| Compound | System | Theory | Remark | Result |
|---|---|---|---|---|
| InCl3 on Si(100)-(2×1) with each dimer atom capped by a single H | coverage 0.85 per nm², intact | rev-vdW-DF2//r2SCAN+rVV10 | not checked against measurements; counts from the monomer, though the vapour can be largely dimers; at best metastable, as a reacted form is lower in r2SCAN+rVV10 | adsorption energy E_ads (negative = exothermic) -0.65 eV |
| benzotriazole adsorbed on 4H-SiC(0001), with one OH on each top Si atom | coverage 1.02 per nm², intact | HSE06-D3//r2SCAN+rVV10 | not checked against measurements; an idealized termination | adsorption energy E_ads (negative = exothermic) -0.71 eV |
| ZrCp(NMe2)3 adsorbed on α-cristobalite SiO2(101) with 4.9 Si-CH3 per nm² | coverage 0.61 per nm², intact | rev-vdW-DF2//r2SCAN+rVV10 | not checked against measurements | adsorption energy E_ads (negative = exothermic) -0.55 eV |
| AlH2(Me-amd) adsorbed on Al-terminated θ-CuAl2(001) | Me-amd: N,N'-dimethylacetamidinate | RPBE//rev-vdW-DF2 | the same calculation in rev-vdW-DF2 missed its lab check | E_ads (negative if bound) -0.65 eV; formation energy taking Al(s), CH4(g), NH3(g) and H2(g) as the reference states 4.33 eV |
| atomic Cl adsorbed on aminated monoclinic HfO2(001), with 3.8 bridging NH2 and 3.8 bridging OH per nm² | coverage 0.95 per nm² | HSE06-D3//r2SCAN+rVV10 | not checked against measurements; the surface is metastable, as it has a lower form | adsorption energy E_ads (negative = exothermic) -1.35 eV; energy of adsorption from half an isolated Cl2 molecule -0.04 eV |
| atomic F adsorbed on bare anatase TiO2(101) | coverage 0.86 per nm² | ωB97M-V//r2SCAN+rVV10 | not checked against measurements | adsorption energy E_ads (negative = exothermic) -1.60 eV; energy of adsorption from half an isolated F2 molecule -0.78 eV |
| AlMe3 adsorbed on bare C54-TiSi2(001) | coverage 0.64 per nm², intact | RPA@PBEsol//r2SCAN+rVV10 | not checked against measurements; the thin slab distorts; counts from the monomer, though the vapour can be largely dimers; the surface is metastable, as it has a lower form; a bond of the surface opens | adsorption energy E_ads (negative = exothermic) -1.33 eV |
| molybdenum acetylacetonate complex Mo(acac)3 adsorbed on Mo(110) | acac: acetylacetonate | RPBE//rev-vdW-DF2 | the same calculation in rev-vdW-DF2 missed its lab check | E_ads (negative if bound) -1.99 eV; formation energy taking Mo(s), CH4(g), H2O(g) and H2(g) as the reference states 16.33 eV |
| GaEt3 adsorbed on TiN(111), with a full layer of O in the places of the next N, and H on one O in three | coverage 1.08 per nm², intact | rev-vdW-DF2 | not checked against measurements; an idealized termination | adsorption energy E_ads (negative = exothermic) -0.98 eV |
| adsorption of TiCl4 on GaAs(100)-(2×2) with As–As dimers, each bonded to one H | coverage 0.78 per nm², intact | r2SCAN+rVV10 | not checked against measurements | adsorption energy E_ads (negative = exothermic) -0.73 eV |
| Ir(MeCp)(chd) adsorbed on Ir(111) precovered with 5.0 O per nm² | 1.61 nm² cell, chd: 1,3-cyclohexadiene | RPBE//rev-vdW-DF2 | the same calculation in rev-vdW-DF2 missed its lab check on clean surfaces | E_ads (negative if bound) 0.33 eV; shift in adsorption energy vs. the clean surface (positive if weaker) -0.20 eV |
| ruthenocene on a clean tungsten (110) surface | coverage 0.88 per nm², intact | RPA@PBEsol//r2SCAN+rVV10 | not checked against measurements; the RPA's k-mesh may be too coarse; partly dissociated, with a bond stretched by over 18% | adsorption energy E_ads (negative = exothermic) -2.31 eV |
| InMe2(OiPr) adsorbed on bare Cu(111) | coverage 0.67 per nm², intact | r2SCAN+rVV10 | this method missed its lab check; counts from the monomer, though the vapour can be largely dimers; at best metastable, as a reacted form is lower in r2SCAN+rVV10 | adsorption energy E_ads (negative = exothermic) -2.23 eV |
| BuSH adsorbed on β-Si3N4(0001) with 6.0 F and 6.0 NH per nm² | coverage 0.67 per nm², intact | HSE06-D3//r2SCAN+rVV10 | not checked against measurements | adsorption energy E_ads (negative = exothermic) -0.59 eV |
| WCl6 on Si0.5Ge0.5(100)-(2×1):H, one H on every dimer atom | coverage 0.82 per nm², intact | rev-vdW-DF2//r2SCAN+rVV10 | not checked against measurements; the gap nearly closes, so it's sensitive to the cell and method; one random arrangement of the alloy | adsorption energy E_ads (negative = exothermic) -0.66 eV |
| Nb(N(CH3)2)5 adsorbed on a (10-12)-oriented, silicon-terminated NbSi2 substrate | - | RPBE//rev-vdW-DF2 | the same calculation in rev-vdW-DF2 missed its lab check | E_ads (negative if bound) 0.63 eV; formation energy taking Nb(s), CH4(g), NH3(g) and H2(g) as the reference states 12.50 eV |